{"compound": "hexamethyldisiloxane adsorbed on hydroxylated α-Al2O3(0001), with 15.3 bridging OH per nm²", "system": "coverage 0.73 per nm², intact", "method": "r2SCAN+rVV10", "remark": "not checked against measurements", "energy of adsorption, negative when adsorption is favorable [eV]": -0.77}
{"compound": "SiCl4 adsorbed on fluorinated wurtzite ZnO(0001), with 5.6 bridging F per nm²", "system": "coverage 0.92 per nm², intact", "method": "HSE06-D3//r2SCAN+rVV10", "remark": "not checked against measurements; the slab has an unscreened polarization field; at best metastable, as a reacted form is lower in r2SCAN+rVV10; a bond of the surface opens", "energy of adsorption, negative when adsorption is favorable [eV]": -1.50}
{"compound": "adsorbed TiCl4 on bare amorphous HfO2", "system": "coverage 0.84 per nm², intact", "method": "r2SCAN+rVV10", "remark": "not checked against measurements; partly dissociated, with a bond stretched by over 18%; one small patch, and a learned potential made the glass", "energy of adsorption, negative when adsorption is favorable [eV]": -3.17}
{"compound": "H2 adsorbed on Mo(110) already carrying 10.7 O adatoms per square nanometre", "system": "1.12 nm² cell", "method": "RPBE//rev-vdW-DF2", "remark": "the same calculation in rev-vdW-DF2 missed its lab check on clean surfaces; the layer has a lower arrangement that the search missed", "E_ad (negative = bound) [eV]": 0.01}
{"compound": "XeF2 on the fully Si–H terminated Si(111) surface", "system": "coverage 0.87 per nm², intact", "method": "RPBE-D3//r2SCAN+rVV10", "remark": "not checked against measurements; at best metastable, as a reacted form is lower in r2SCAN+rVV10", "energy of adsorption, negative when adsorption is favorable [eV]": -0.18}
{"compound": "Ti(CH3)Cl3 adsorbate on the N/Ti-terminated TiN(100) facet", "method": "r2SCAN+rVV10//rev-vdW-DF2", "remark": "the same calculation in rev-vdW-DF2 missed its lab check", "E_ad (negative = bound) [eV]": -3.93, "formation energy relative to Ti(s), CH4(g), HCl(g) and H2(g) [eV]": -7.08}
{"compound": "SiMe3(OEt) adsorbed on amorphous SiO2 with 2.1 OSiMe3 and 2.1 OH per nm²", "system": "coverage 0.69 per nm², intact", "method": "RPBE-D3//r2SCAN+rVV10", "remark": "not checked against measurements; one small patch, and a learned potential made the glass; the surface is metastable, as it has a lower form", "energy of adsorption, negative when adsorption is favorable [eV]": -0.93}
{"compound": "hexafluoroacetylacetone (enol) adsorbed on bare rutile TiO2(110)", "system": "coverage 0.87 per nm², intact", "method": "ωB97M-V//r2SCAN+rVV10", "remark": "not checked against measurements; depends on the slab's thickness; at best metastable, as a reacted form is lower in r2SCAN+rVV10", "energy of adsorption, negative when adsorption is favorable [eV]": -1.98}